DFT results

r²SCAN run on K₂V₄O₉ (potassium vanadium oxide) [I-4], bands: r2scan finished: W (frontier d band) = 0.75 eV, t_max (frontier d bands) = 0.185 eV, electronic dimensionality from the connectivity of the dominant hopping integrals = 0.00, energy spread of the frontier d-orbital levels = 0.00 eV
PBEsol run on Li₂CuO₂ (dilithium cuprate) [Immm] finished: W (frontier d band) = 1.12 eV, t_max (frontier d bands) = 0.080 eV, electronic dimensionality from the connectivity of the dominant hopping integrals = 3, energy spread of the frontier d-orbital levels = 0.00 eV
PBEsol run on CuHgF₄ (copper mercury fluoride) [I4/mcm] finished: W (frontier d band) = 0.45 eV, t_max (frontier d bands) = 0.039 eV, electronic dimensionality from the connectivity of the dominant hopping integrals = 2, energy spread of the frontier d-orbital levels = 0.00 eV
r²SCAN run on Cs2V4O9 [I-42d], bands: r2scan finished: W (frontier d band) = 0.98 eV, t_max (frontier d bands) = 0.253 eV, electronic dimensionality from the connectivity of the dominant hopping integrals = 0.00, energy spread of the frontier d-orbital levels = 0.00 eV
PBEsol run on double perovskite strontium copper tellurate finished: W (frontier d band) = 0.65 eV, t_max (frontier d bands) = 0.054 eV, electronic dimensionality from the connectivity of the dominant hopping integrals = 2, energy spread of the frontier d-orbital levels = 0.00 eV